Simulation summary

At the PET-MAD-S 1.6 (machine-learned potential) level, Zr₈In₄AlGa₃ [I4/mmm, tetragonal] shows a bulk modulus B0 of 93 GPa. According to r2SCAN meta-GGA, BaMn₂Al₉ [P6/mmm, hexagonal] (remark: doubtful) has a bulk modulus B0 of 71 GPa. According to PET-MAD-S 1.6 (machine-learned potential), B₄As₃P [P6₃mc, hexagonal] has a bulk modulus B0 of 139 GPa. According to r2SCAN meta-GGA, CoIn4 [Pm-3m] has a bulk modulus B0 of 62 GPa. According to PET-OMat-S (machine-learned potential), Mn₅ZnGa₄ [P4/mmm, tetragonal] has a bulk modulus B0 of 92 GPa. At the MACE-MPA-0 (machine-learned potential) level, Sr₂CaCr₃Ni₃P₆ [F222, orthorhombic] shows a bulk modulus B0 of 66 GPa. At the HSE06 hybrid DFT level, Be₂Si₂As₃P [C2, monoclinic] shows a bulk modulus B0 of 89 GPa. At the PET-MAD-S 1.6+D3(BJ) (machine-learned potential) level, CuInSnTeSe₃ [P1, triclinic] shows a bulk modulus B0 of 35 GPa. At the MACE-MPA-0 (machine-learned potential) level, Ca3AlO [Pm-3m] shows a bulk modulus B0 of 49 GPa. At the PET-OMAD-S (machine-learned potential) level, Zr₂Ta₄Mo₂Si₃Ge [C2, monoclinic] shows a bulk modulus B0 of 176 GPa. At the Stillinger-Weber (force field) level, CdHg₄SeS₄ [P1, triclinic] shows a bulk modulus B0 of 64 GPa. At the DFT (PBEsol) level, La₆CoSn₂ [P6̄2m, hexagonal] shows a bulk modulus B0 of 50 GPa. At the MACE-MPA-0 (machine-learned potential) level, CsRbNaAs [P6₃mc, hexagonal] shows a bulk modulus B0 of 9 GPa. According to DFT (PBEsol), Rb3Ag3As2 [R-3m] has a bulk modulus B0 of 24 GPa. According to MACE-MPA-0 (machine-learned potential), Mn₃FeCo₄ [Pmm2, orthorhombic] has a bulk modulus B0 of 170 GPa. According to rVV10, In₅GaSe₃S₃ [Cm, monoclinic] has a bulk modulus B0 of 29 GPa. At the MACE-MPA-0 (machine-learned potential) level, Mn₅Te₄ [I4/m, tetragonal] shows a bulk modulus B0 of 31 GPa. According to DFT (PBEsol), ordered LaAl₀.₅Ga₀.₅ [Cmcm, orthorhombic] has a bulk modulus B0 of 60 GPa. At the DFT (PBEsol) level, CrTiCN [P4mm] shows a bulk modulus B0 of 282 GPa. At the DFT (PBEsol) level, RbAmO₂F₂ [R3̄m, rhombohedral] shows a bulk modulus B0 of 52 GPa. According to PET-OMAD-S (machine-learned potential), HfTi₂Ge₂ [P4/mbm, tetragonal] has a bulk modulus B0 of 127 GPa. At the SevenNet-l3i5 (machine-learned potential) level, NbMoAl₂ [P4mm, tetragonal] shows a bulk modulus B0 of 161 GPa. At the DFT (PBEsol) level, Sn₂PbTeO₄Br₂ [Amm2, orthorhombic] shows a bulk modulus B0 of 51 GPa. According to PET-MAD-S 1.6+D3(BJ) (machine-learned potential), BaSrIn2Al2Te8 [P422] has a bulk modulus B0 of 25 GPa.